First-principles data

Formula	Space group	System	Theory	Remark	Result
β-phase Si3N4(0001) with F and NH densities of 6.0 and 6.0 per nm²	-	surface F atom (bonded to Zr of the adsorbate; accepting 3 H bonds from N; 0.4 Å above the adsorbate-free surface's top heavy atom) beside reacted Zr(NMe2)4 (split into C6H18FN3Zr (with F from the slab, with no bond to the surface) and C2H6N (on Si)), surface concentration Γ = 0.67 nm⁻²	r²SCAN on r²SCAN+rVV10 geometries	other products may be lower	Bader atomic charge q(F) in the electronic ground state -0.76 e; final-state partial charge on F from Bader analysis, including the charge of the core hole -0.01 e
monoclinic ZrO2	P2_1/c	F_O-N_O pair, charge +1, spin 1/2, on the O site with 3 Zr at a mean 2.09 Å and the O site with 3 Zr at a mean 2.09 Å, about C1 symmetry, nucleus: Zr with 6 O at 2.06 to 2.30 Å and 1 N at 2.15 Å, 2.15 Å from the atom with the most spin	r²SCAN on HSE06 geometries	this charge is never the stable one; the isotropic part is numerically unsure by about 3 MHz; the isotropic part lacks core polarization; in a test radical the isotropic part was over 25% off the all-electron value	isotropic component of the ⁹¹Zr hyperfine tensor 14.2 MHz
the gas-phase ion-pair formation e⁻ + Te(NEt2)(OH) → Te(NEt2)⁺ + OH⁻ + e⁻	-	-	ωB97M-V//ωB97X-D3(BJ)	not checked against measurements; a ground state's spin is unsure; spin-contaminated	thermodynamic threshold (T = 0 K) 8.33 eV
an N vacancy near the interface of Si3N4 on the polar faces of GaN	-	6.0 Å into the GaN from interface 2, the N face, (000-1), of GaN against Si3N4, at a site bonded to 4 Ga	HSE06 hybrid DFT	one site in one model; this method missed its lab check	thermodynamic charge transition level ε(+3/+1) referenced to the GaN valence band maximum 0.44 eV; trap depth below the GaN conduction band edge, +3/+1 transition 2.77 eV; +3/+1 CTL referenced to the VBM of amorphous Si3N4 0.19 eV; thermodynamic transition level (+3/+1), energy below the conduction band minimum of amorphous Si3N4 4.25 eV; thermodynamic charge transition level ε(+1/0) referenced to the GaN valence band maximum 2.95 eV; trap depth below the GaN conduction band edge, +1/0 transition 0.26 eV
W_In near the a-HfO2/a-In3GaZn2O8 interface	-	within a-In3GaZn2O8, 0.7 Å beyond interface 2, first shell of 6 O	HSE06 hybrid DFT	one site in one model; includes a wider rearrangement of the stack; not converged with the cell's size	effective correlation energy U_eff at charge state +2 -1.37 eV
Rh	Fm-3m	substitutional-interstitial Al-N pair (Al on the Rh site), supercell with 108 lattice sites	r2SCAN meta-GGA	-	d(Al–N) in the lowest-energy structure found 3.38 Å
Nb on Al's site in a stack of amorphous Al2O3 between Ru(0001) electrodes	-	2.1 Å from the electrode's outer plane at interface 1, at a site bonded to 3 O + 2 Ru, 10.5×10¹³ per cm²	HSE06 hybrid DFT	one site in one model; run without spin; only its sign was checked against measurements	electron Schottky barrier shift (positive if the effective work function rises) 0.00 eV
gas-phase dissociative electron attachment e⁻ + BMe2(CH2Ph) → BMe(CH2Ph) + CH3⁻	-	-	CCSD(T)//ωB97X-D3(BJ)	not checked against measurements	thermodynamic threshold (T = 0 K) 4.37 eV
dissociation of adsorbed Si3H8 into SiH3SiH2SiH2* and H* on Si-terminated NiSi2(111) bearing 1.7 PF3 per nm²	-	supercell area of 1.15 nm²	harmonic transition-state theory on rev-vdW-DF2	this method missed its lab check on clean surfaces' barriers; an adsorbed state may be short-lived; only an estimate, as no saddle converged	log10 k_b (s⁻¹ per site, unit coverages) at 300 °C 0.4
reaction Al(C2H5)3* → Al(C2H5)2* + C2H5* on Al/Ni-terminated NiAl(110) precovered with 3.0 (EtCp) per nm²	-	supercell area of 1.64 nm²	harmonic transition-state theory on rev-vdW-DF2	this method missed its lab check on clean surfaces' barriers; it may split as it lands; may be too fast, as any rise to the separated fragments isn't counted	log₁₀ of the forward rate constant k_f (s⁻¹) at 200 °C -5.8; log₁₀ of the forward rate constant k_f (s⁻¹) at 300 °C -2.9; log₁₀ of the forward rate constant k_f (s⁻¹) at 400 °C -0.9
Sb_Sn-doped Zn2SnO4 (P4122) at 6.25% Sn-site occupancy, 7.7×10²⁰ cm⁻³	-	non-SOC calculation, ordered array of neutral impurities, host at its undoped r2SCAN lattice constants	TASK on r²SCAN geometries	not checked against measurements	doping-induced shift of the lowest VBM-derived level -0.254 eV; Bloch spectral weight of the lowest level of the split VBM 7 %; E_v(doped) − E_v(undoped) for the second-lowest sublevel of the split edge -0.012 eV; second-lowest-sublevel spectral weight of the split valence band edge E_v 91 %
reaction Zr(N(CH3)2)2* → Zr(CH3NCH2)(N(CH3)2)* + H* on Al-terminated D023-ZrAl3(110)	-	-	harmonic transition-state theory on optB88-vdW//rev-vdW-DF2	the same calculation in rev-vdW-DF2 missed its lab check on barriers; the barrier may be too low, as DFT didn't follow the whole path	log₁₀ of the forward rate constant k_f (s⁻¹) at 200 °C 7.8; log₁₀ of the forward rate constant k_f (s⁻¹) at 300 °C 8.7; log₁₀ of the forward rate constant k_f (s⁻¹) at 400 °C 9.3; log10 k_b (s⁻¹ per site, unit coverages) at 300 °C 8.8
the aqueous cleavage of the Si-N bond of Si(CH3)(OH)2-NHSiH3 (a cluster model of SiCN) by F⁻ with NH4⁺	-	3 further explicit waters, etchant at 1 mol/L, its parts already together, associative path	LC-ωPBE-D3(BJ)/SMD//B3LYP-D4	this method missed its lab check; the change with temperature is unreliable; ωB97M-V's Si-N barriers are far below those from measured etch rates	lg(k/s⁻¹) per bond from Eyring theory at 80 °C and c(preassociated etchant) = 1 mol/L 1.8
amorphous In-Ga-Zn-O (In:Ga:Zn = 1:3:6)	-	O atom (bonded to 3 Zn; 3.58 Å from the defect) at interstitial H (charge +1; as a hydroxyl; nearest metals Zn at 2.3 Å, Zn at 2.4 Å, Zn at 2.5 Å, Ga at 2.8 Å and Zn at 2.8 Å)	r2SCAN meta-GGA	not checked against measurements; a learned potential made the glass; without the cell's charged background, about 0.2 eV higher per unit of positive charge; with the core hole its sign may differ	O 1s binding energy shift in the initial-state approximation, relative to the O mean in the pristine film -0.52 eV; initial-state O 1s core-level binding energy shift relative to the same atom in the defect-free structure 0.13 eV
amorphous In-Ga-Zn oxide (In:Ga:Zn = 2:1:2)	-	O atom (bonded to 1 In, 1 Ga and 2 Zn; to 1 Ga and 2 Zn without the defect; 3.94 Å from the defect) at interstitial H (charge -1; as H on metal; nearest metals Zn at 1.7 Å, Ga at 2.0 Å, Zn at 2.0 Å, Ga at 3.1 Å and Zn at 3.2 Å)	LAK on r²SCAN geometries	such values missed their lab check; a learned potential made the glass; usually not the lowest form at this charge	¹⁷O NMR quadrupolar coupling parameter C_Q 1.58 MHz
diamond cubic Si	Fd-3m	Pt_Si-Se_Si pair, charge 0, spin 1, about C3v symmetry, nucleus: Si with 4 Si at 2.36 Å, 3.81 Å from the atom with the most spin, mean of 6 alike	DD-PBE0 on HSE06 geometries	the ground state is unsure; sensitive to the k-mesh	net spin within the atom's Voronoi cell 0.048 electrons
monoclinic Ga2O3	-	Zr_Ga-V_Ga pair, Ga sites with 4 O ligands, mean bond length 1.84 Å, and 4 O ligands, mean bond length 1.84 Å, net spin moment 2 μB when the charge is 0 and 1 μB when it is -1	HSE06 + one-dimensional multiphonon theory	it has rearranged away from the named sites; one charge is never the lowest (negative U); the carrier changes its orbital on the way; the host also self-traps holes; from an extrapolated curve; other routes probably dominate; such values missed their lab check badly, and real capture can be far faster	hole capture cross section by direct multiphonon emission at 300 K for the defect in charge state -1 4e-15 cm²; hole capture cross section by direct multiphonon emission at 150 K for the defect in charge state -1 4e-15 cm²; hole capture cross section by direct multiphonon emission at 450 K for the defect in charge state -1 4.6e-15 cm²; nonradiative hole capture coefficient at 300 K, direct multiphonon emission, for a centre initially in charge state -1 2.4e-08 cm³/s; thermal activation energy of σ_p near 300 K, hole capture by the defect in charge state -1 0.01 eV
hydroxylated hexagonal La2O3(0001) surface at a coverage of 10.0 OH nm⁻²	-	surface O atom (bonded to 5 La; 3.3 Å below the adsorbate-free surface's top heavy atom) beside reacted F2 (split into 2 × F (on La)), surface concentration Γ = 0.83 nm⁻²	r²SCAN on r²SCAN+rVV10 geometries	one of several forms of this termination; the surface is metastable, as it has a lower form; other products may be lower	Bader atomic charge q(O) in the electronic ground state -1.41 e
the gas-phase dissociation MgCl(NHtBu) → MgCl + NHtBu	-	-	CCSD(T)//ωB97X-D3(BJ)	not checked against measurements	energy required to break the bond at T = 0 K 3.39 eV
alpha-GaN	-	Li_Ga-Li_i pair, charge 0, spin 1/2, about Cs symmetry, nucleus: Ga with 4 N at 1.91 to 1.97 Å and 1 Li at 2.62 Å, 1.97 Å from the atom with the most spin, mean of 2 alike	r²SCAN on HSE06 geometries	the isotropic part lacks core polarization; in a test radical the isotropic part was over 25% off the all-electron value	isotropic hf interaction constant a of ⁶⁹Ga -89.0 MHz; ⁶⁹Ga anisotropic hyperfine parameter b (A∥ = a + 2b) 1.87 MHz
the reaction H2O2* → 2 OH* on Ir(111) precovered with 2.9 CH2CHCH2 per nm²	-	1.03 nm² cell	harmonic transition-state theory on optB88-vdW//rev-vdW-DF2	the same calculation in rev-vdW-DF2 missed its lab check on clean surfaces' barriers; any barrier to entering the layer is left out	common logarithm of the reaction probability per surface collision from the gas phase at 300 °C, layer blocking not included 0.0
gas-phase dissociative ionization e⁻ + Mn(iPr-amd)2 → Mn(iPr-amd)⁺ + iPr-amd + 2 e⁻	-	iPr-amd: N,N'-diisopropylacetamidinato	ωB97M-V//ωB97X-D3(BJ)	not checked against measurements	thermodynamic threshold (T = 0 K) 9.92 eV
suspended 6-cation-layer-thick TiO2 membrane cut parallel to the (101) plane of anatase (I41/amd)	-	2×1 surface cell, unpassivated surfaces, 2 Ga_Ti and 1 V_O per 39 Å² supercell, dopants in the central layers of the slab	r²SCAN+rVV10	not checked against measurements	solution energy (taking up β-Ga2O3 and giving off rutile TiO2) 0.977 eV per Ga; doping-induced change in vacuum-level offset (absolute value) 0.05 eV
ZnInGaO4	R3m	N_O, ordered model, neutral defect with 1 unpaired electron, O site with 3 Ga and 1 Zn nearest neighbors, defect density 1e20 cm⁻³	HSE06 (partly with r²SCAN force constants) + T-matrix and Boltzmann transport	the same calculation in r2SCAN missed its lab check; leaves out scattering by the defect's spin or reorientation; the real, disordered material conducts heat much less well	average phonon-defect relaxation rate 1/τ at 2 THz, force-constant change only 0.52 ns⁻¹
α-cristobalite SiO2(101) slab bearing 4.9 single silanols (≡Si-OH) per square nanometer of surface	-	band of the O-H stretch of hydrogen-bonded OH bonded to Si (the lower in wavenumber of 2 such; one mode per cell) at the reacting site after the step O-MoCl4* + H2O → O-MoCl3(OH)* + HCl (earlier: MoCl5 binds at O-H and loses Cl as HCl), 1.6 nm² surface cell	r²SCAN+rVV10	such values missed their lab check in r2SCAN+rVV10; the product may have lower forms	band position (harmonic approximation) 3582 cm^-1; harmonic wavenumber with deuterium substituted for hydrogen 2607 cm^-1
polar Pca2_1 Hf0.5Zr0.5O2(001) slab between the Ti faces of two TiN(111) electrodes shorted together	-	8 cation planes thick, ordered alloy, rock-salt TiN strained to fit the film, abrupt single-domain model, polarization counted from cubic fluorite, with W in place of all the outermost cations and 1 O added for each outermost cation at its top interface, polarized away from the top interface	LDA on r²SCAN+rVV10 geometries	not checked against measurements; the film became distorted at an interface; the reference film became distorted at an interface	change in the top electron barrier on going from the stoichiometric to the off-stoichiometric interface 1.15 eV
wurtzite Al0.75Sc0.25N with 4.17% Hf on the cation sublattice and 4.17% C on the anion sublattice	-	zero stress, single Al34Sc12Hf2C2N46 SQS, lowest-energy unconstrained switching path found, 48 f.u. reversed	HSE06 on r²SCAN+rVV10 geometries	not checked against measurements	energy barrier for polarization reversal 58.4 meV per formula unit
the reactant complex of the gas-phase protolysis IrF6 + (CH3)2NNH2 → Ir(CH3N(CH3)NH)F5 + HF	-	quartet	ωB97X-D3(BJ)	-	distance between the H and F atoms that become bonded in the reaction 1.91 Å; Mayer bond index of the H-F bond that the reaction creates 0.05
the aqueous cleavage of the B-O bond of B(OH)2-OSi(OH)3 (a cluster model of borosilicate glass) by HF2⁻	-	4 further explicit waters, etchant at 1 mol/L, associative path	LC-ωPBE-D3(BJ)/SMD//B3LYP-D4	this method missed its lab check	effective activation Gibbs energy at 25 °C (maximum rise above the lowest preceding minimum, reactants included) 40.9 kJ/mol; log10 k (Eyring, per bond, k in s⁻¹, 25 °C, 1 M etchant) 5.6
In-Zn-O in the amorphous phase (In:Zn at. ratio 1:1)	-	In atom (bonded to 5 O; 2.47 Å from the defect) at an O vacancy holding two H (charge +2; as one H on metal and a hydroxyl; the missing O was bonded to 2 In and 2 Zn; nearest metals Zn at 1.9 Å, In at 2.1 Å, Zn at 2.6 Å, In at 3.0 Å and In at 3.6 Å)	r2SCAN meta-GGA	not checked against measurements; a learned potential made the glass; without the cell's charged background, about 0.2 eV higher per unit of positive charge; with the core hole its sign may differ	In 1s binding energy shift in the initial-state approximation, relative to the In mean in the pristine film 0.00 eV; initial-state In 1s core-level binding energy shift relative to the same atom in the defect-free structure 0.17 eV
SiH2I2(ads) → SiH2I(ads) + I(ads) on iPr-amd-precovered (1.3 nm⁻²) Co/Si-terminated CoSi(100)	-	1.56 nm² cell, iPr-amd: N,N'-diisopropylacetamidinate	r²SCAN+rVV10//rev-vdW-DF2	not checked against measurements; the slab's lower magnetic state isn't used	reaction energy for separately adsorbed reactants and products -1.15 eV
In-Zn-O in the amorphous phase (In:Zn at. ratio 5:1)	-	O atom (bonded to 3 In; 3.62 Å from the defect) at two interstitial H from a split H2 (charge 0; as one H on metal and a hydroxyl; the metals nearest to either H are In at 1.8 Å, Zn at 2.3 Å, Zn at 2.4 Å, In at 2.8 Å and In at 2.8 Å)	r2SCAN meta-GGA	such values missed their lab check; a learned potential made the glass	¹⁷O NMR quadrupolar coupling parameter C_Q -3.51 MHz; η_Q 0.89